Q: What does GFN1-xTB (tight binding) give for InGa3N3Sb [Pmm2] (+1.6% uniaxial strain along [100])?
A: The strain energy is 0.776 meV per atom and the uniaxial stress (+ tensile, − compressive) is 0.734 GPa.

Q: What does DFT (PBE) give for Ge$_3$Si$_2$C$_3$ [P3m1]?
A: The ΔH$_f$ is 0.4 eV per atom.

Q: What does MACE-MPA-0 (machine-learned potential) give for GeY$_2$O$_4$ [I4/mmm]?
A: The average volume per atom is 13 A^3/atom.

Task: estimate the DFT (PBE) result for Cd$_2$SeTe [P3m1] (+2.25% isotropic strain within the (0001) plane).
Answer: lattice strain Δd/d$_0$ of the (0001) planes -1.701 %

Q: What does r2SCAN meta-GGA give for InYSi$_2$O$_7$ [C2]?
A: The hole eff. mass (directional harmonic avg.) is 2.523 mₑ.

Task: estimate the r2SCAN+rVV10 result for SnZn2SeTe2 [P3m1] (remark: doubtful: it includes the strain energy of another functional's geometry).
Answer: ΔH$_f$ -0.3 eV per atom

Task: estimate the DFT-LDA result for HfZrCN [R3m] (on the lattice of HfTaCN).
Answer: average DOS within approximately ±0.2 eV of the Fermi level 0.222 states/eV per atom and mean Fermi speed 8.915 10⁵ m/s

Task: estimate the DFT (PBE) result for LuLaO$_2$S [P3m1].
Answer: a 3.964 angstrom, calculated density 5.722 g/cm^3, mean NN distance 2.240 angstrom and longest O–neighbour distance in the first coordination sphere 2.358 angstrom

Q: What does DFT (PBE) give for GaScO$_3$ [Pnma] (-0.75% strain applied along the [001] axis)?
A: The strain energy is 0.447 meV per atom and the uniaxial stress (+ tensile, − compressive) is -1.763 GPa.

Task: estimate the HSE06@PBE result for NaPbZrNbO6 [F-43m].
Answer: theoretical band-gap energy 4.5 eV

Q: What does rVV10 give for Pb2SnGe [P-4m2]?
A: The average DOS within approximately ±0.2 eV of the Fermi level is 0.216 states/eV per atom and the mean Fermi speed is 6.982 10⁵ m/s.

Task: estimate the MACE-MPA-0 (machine-learned potential) result for Sn$_2$S$_3$Te [Ima2].
Answer: ΔH$_f$ -0.3 eV per atom